Simulation summary

According to HSE06 (relaxed in HSE06), N occupying the oxygen site in amorphous 1:4:1 In-Ga-Zn oxide (O site, d(Ga–O) = 1.83, 1.87 Å and d(In–O) = 2.25 Å in the defect-free cell) (remark: a learned potential made the glass; not checked against measurements, and a related check on crystals missed; one site in one model) has an effective electron–electron correlation energy U of 0.77 eV. At the HISS level, O interstitial in amorphous In-Ga-Zn-O (In:Ga:Zn = 2:1:1) (at a site where it rests at charge 0 as a peroxide ion, with O bonded to Zn at 2.06 Å, In at 2.18 Å, In at 2.40 Å, and O bonded to In at 2.16 Å, In at 2.19 Å, Zn at 2.28 Å) (remark: a learned potential made the glass; not checked against measurements, and a related check on crystals missed; a single hole may be bound too weakly; one site in one model) shows an effective electron–electron correlation energy U of -0.70 eV. At the HISS level, N on O's site in amorphous InGaZnO4 of low density (5.24 g/cm³) (at an O site originally bonded to Ga at 1.81 Å, Ga at 1.85 Å, Zn at 2.01 Å) (remark: a learned potential made the glass; not checked against measurements, and a related check on crystals missed; a single hole may be bound too weakly; one site in one model; may include the glass's own relaxation; includes a lasting rearrangement of the glass) shows an effective electron–electron correlation energy U of 1.06 eV. According to HSE06 (relaxed in HSE06), self-trapped holes (a peroxide at charge +2) in amorphous In-Zn oxide (In:Zn = 1:3) (on atoms within a few Å of an O site at the top of the valence band, originally bonded to Zn at 1.93 Å, Zn at 1.96 Å, Zn at 1.97 Å, Zn at 2.01 Å) (remark: a learned potential made the glass; not checked against measurements, and a related check on crystals missed; one site in one model) has an effective electron–electron correlation energy U of -0.51 eV. At the TASK level, an O vacancy near the interface of amorphous SiO2 on monolayer MoS2 (1.8 Å into the amorphous SiO2 from interface 1, at a site bonded to 2 Si) (remark: one site in one model; includes a wider rearrangement of the stack; not converged with the cell's size; the same calculation in HSE06 missed its lab check) shows a disproportionation energy U_eff for 2 D^q → D^(q+1) + D^(q−1), q = +1 of -1.20 eV. According to TASK, a Si dangling bond (backed by three Si, a centre of the Pb family) near the interface of Si(111)/SiO₂ interface, model 2 (distance from interface 1 into the Si: 1.6 Å) (remark: one site in one model; the same calculation in HSE06 failed its lab check) has a disproportionation energy U_eff for 2 D^q → D^(q+1) + D^(q−1), q = 0 of 0.94 eV. According to HSE06 (relaxed in HSE06), O interstitial in amorphous In-Ga-Zn-O (In:Ga:Zn = 2:1:3) (at a site where it rests at charge 0 as a peroxide ion, with O bonded to Zn at 1.90 Å, Zn at 2.05 Å, and O bonded to Zn at 2.08 Å, Zn at 2.12 Å, In at 2.14 Å) (remark: a learned potential made the glass; not checked against measurements, and a related check on crystals missed; one site in one model) has an effective electron–electron correlation energy U of -0.36 eV. At the DD-PBE0 level, N on O's site in amorphous In-Ga oxide (In:Ga = 1:1) (at an O site originally bonded to Ga at 1.84 Å, Ga at 1.85 Å, In at 2.18 Å) (remark: a learned potential made the glass; not checked against measurements, and a related check on crystals missed; a single hole may be bound too weakly; one site in one model) shows an effective electron–electron correlation energy U of 0.55 eV. According to r2SCAN, nitrogen vacancy near the Al₂O₃/Al₀.₂₅Ga₀.₇₅N(0001) interface (depth 1.5 Å in Al₀.₂₅Ga₀.₇₅N from interface 1 (Ga-polar (0001) Al₀.₂₅Ga₀.₇₅N/Al₂O₃), site with 1 Al and 3 Ga neighbours) (remark: one site in one model; the defect moves or rebonds away from this site; not converged with the cell's size; the same calculation in HSE06 missed its lab check) has a disproportionation energy U_eff for 2 D^q → D^(q+1) + D^(q−1), q = +2 of 0.03 eV and a disproportionation energy U_eff for 2 D^q → D^(q+1) + D^(q−1), q = +1 of 2.52 eV. According to HISS, interstitial O₂ in amorphous In-Ga-O (In:Ga = 3:1) (void-adjacent site where it sits as triplet O₂ in charge state 0, neither O bonded to a metal) (remark: a learned potential made the glass; not checked against measurements, and a related check on crystals missed; one site in one model) has an effective electron–electron correlation energy U of 0.61 eV. At the r2SCAN level, interstitial H near the a-Al₂O₃/a-InGaZnO₄ interface (0.5 Å from interface 1 in a-InGaZnO₄, bonded to 1 O for q = +1 and to 1 Ga + 1 Zn for q = -1) (remark: one site in one model; the same calculation in HSE06 missed its lab check) shows a disproportionation energy U_eff for 2 D^q → D^(q+1) + D^(q−1), q = 0 of -4.10 eV. According to HISS, an intact O₂ molecule in the interstitial space of amorphous In–Ga–Zn oxide (In/Ga/Zn = 1/3/2) (void-adjacent site where it sits as triplet O₂ in charge state 0, neither O bonded to a metal) (remark: a learned potential made the glass; not checked against measurements, and a related check on crystals missed; one site in one model) has an effective electron–electron correlation energy U of 0.21 eV. At the HISS level, the •C≡Si3 defect near the interface of SiO₂ on polar-face 4H-SiC in model 3 (depth 1.0 Å in the 4H-SiC, SiO₂ on C-face (000-1), interface 2) (remark: one site in one model; the same calculation in HSE06 failed its lab check) shows a disproportionation energy U_eff for 2 D^q → D^(q+1) + D^(q−1), q = 0 of 2.40 eV. According to r2SCAN, interstitial H near the a-Al₂O₃/a-SiO₂ interface (within amorphous SiO₂, 5.1 Å off interface 1, attached to 1 O in charge state q = +1, to 1 Si in charge state q = -1) (remark: one site in one model; its depth differs with its charge; the same calculation in HSE06 missed its lab check) has a disproportionation energy U_eff for 2 D^q → D^(q+1) + D^(q−1), q = 0 of -2.51 eV. According to r2SCAN, near-interfacial V_O in an amorphous HfO₂/Al₂O₃ bilayer, both layers amorphous (z = 0.5 Å into a-HfO₂ (z = 0 at interface 2), bonding neighbors: 1 Al, 3 Hf) (remark: one site in one model; not converged with the cell's size; a lower structure may be missing; the same calculation in HSE06 missed its lab check) has a disproportionation energy U_eff for 2 D^q → D^(q+1) + D^(q−1), q = +1 of -0.77 eV. At the DD-PBE0 level, a +2 charged peroxide defect (self-trapped holes) in amorphous Ga₂O₃ (on atoms within a few Å of an O site at the VBM, initial O–Ga bond lengths 1.84, 1.92 and 2.11 Å) (remark: a learned potential made the glass; not checked against measurements, and a related check on crystals missed; a single hole may be bound too weakly; one site in one model; a lower form of another sort isn't counted) shows an effective electron–electron correlation energy U of -1.01 eV.